Calculated properties

| Formula | System | Method | Remark | Result |
|---|---|---|---|---|
| otherwise clean InAs(001)-β2(2×4) surface | reaction AsH3(g) + Cl* → AsH2* + HCl(g) (exchange with a surface group; the molecule's H atom bonds to the surface group's Cl atom, and the rest of the molecule stays on the surface) at a surface In atom at the trench's edge, H bonded to a neighbouring As, A = 2.96 nm² per cell | r2SCAN+rVV10 | not checked against measurements | adsorption energy before reaction (negative if bound) -0.66 eV; reaction energy (from the separated reactants to the separated products) 0.44 eV; reaction energy (from the separated reactants to the adsorbed products, before desorption) -0.04 eV; desorption energy of the gaseous product 0.48 eV |
| clean tantalum (110) surface | reaction TaCl5 → TaCl4* + Cl* (dissociative adsorption), A = 1.23 nm² per surface cell | r2SCAN+rVV10 | not checked against measurements | adsorption energy before reaction (negative if bound) -5.72 eV; reaction energy (from the separated reactants to the product, at the best site found) -6.19 eV |
| bare (111)B face of GaAs reconstructed with 2×2 periodicity | reaction Zn(CH3)2(g) → ZnCH3* + CH3* (dissociative adsorption) at two atoms of one trimer (bare As and bare As), A = 1.66 nm² per surface cell | rev-vdW-DF2//r2SCAN+rVV10 | not checked against measurements | adsorption energy before reaction (negative if bound) -0.25 eV; reaction energy (from the separated reactants to the product) -0.64 eV |
| zinc-blende ZnS(110), with one H2S for each top Zn, a third of them split into SH and H | reaction S-H* + WF6 → S-WF5* + HF (first ligand exchange), 1.22 nm² cell | r2SCAN+rVV10 | not checked against measurements; the reference surface relaxed to a lower form | adsorption energy before reaction (negative if bound) -0.33 eV; reaction energy (from the separated reactants to the separated products) 0.07 eV; reaction energy (from the separated reactants to the adsorbed products, before desorption) -0.32 eV; desorption energy of the gaseous product 0.39 eV |
| α-cristobalite SiO2(101) with 4.9 single silanols per nm² | reaction O-SbI2* + H2O → O-SbI(OH)* + HI (co-reactant's ligand exchange; following O-H* + SbI3 → O-SbI2* + HI; the grafted Sb is bonded to one O of the surface), 1.63 nm² cell | ωB97M-V//r2SCAN+rVV10 with a CCSD(T) cluster correction | not checked against measurements | adsorption energy before reaction (negative if bound) -0.67 eV; reaction energy (from the separated reactants to the separated products) 0.61 eV; reaction energy (from the separated reactants to the adsorbed products, before desorption) 0.37 eV; desorption energy of the gaseous product 0.24 eV |
| hydroxylated rutile SnO2(110), with 4.7 terminal OH and 4.7 bridging OH per nm² | etch step *Sn + *OH + HBr(g) → *Sn-Br + H2O(g) (HBr turning OH into H2O), 1.29 nm² cell | rev-vdW-DF2//r2SCAN+rVV10 | not checked against measurements; sensitive to the slab's thickness | adsorption energy before reaction (negative if bound) -0.32 eV; reaction energy (from the separated reactants to the separated products) -0.48 eV; reaction energy (from the separated reactants to the adsorbed products, before desorption) -0.81 eV; desorption energy of the gaseous product 0.33 eV |
| (-111)-oriented β-ZrF4 surface | ligand transfer F* + AlCl(CH3)2 → Cl* + AlF(CH3)2, which hands Cl to a top Zr atom (originally bonded to 6 F), surface area of 1.80 nm² per cell | ωB97M-V//r2SCAN+rVV10 | not checked against measurements | adsorption energy before reaction (negative if bound) -1.34 eV; reaction energy (from the separated reactants to the separated products) 0.08 eV; reaction energy (from the separated reactants to the adsorbed products, before desorption) -1.40 eV; desorption energy of the gaseous product 1.48 eV |
| Si(111), with one Cl on each top Si atom | etch step (*Si)3SiCl + H2O(g) → (*Si)3Si(OH) + HCl(g) (H2O replacing Cl), 1.15 nm² cell | HSE06-D3(BJ)//r2SCAN+rVV10 with a ωB97M-V cluster correction | not checked against measurements | adsorption energy before reaction (negative if bound) -0.11 eV; reaction energy (from the separated reactants to the separated products) 0.15 eV; reaction energy (from the separated reactants to the adsorbed products, before desorption) -0.10 eV; desorption energy of the gaseous product 0.25 eV |